{"formula": "a-SiO₂ with F at an areal density of 4.1 × 10¹⁴ cm⁻²", "case": "etch step (*O)2SiF2 + HCl(g) → (*O)SiClF2 + *OH (HCl breaking the Si-O back bond; once the site has reacted with 1 HF), Si site, starting coordination 2 F (1.56, 1.57 Å) + 2 O (1.60, 1.60 Å), rupture of the 1.60 Å bond, lateral cell area 1.45 nm²", "xc": "r2SCAN+rVV10", "remark": "one edge is a state of the slab's back; one patch of a glass that a learned potential made; one site of one small amorphous model; the surface is metastable, as it has a lower form", "slab valence band maximum (VBM) including surface states, relative to vacuum, before reaction [eV]": -8.84, "LUMO level of the slab before the etch step (E_vac = 0) [eV]": -2.33}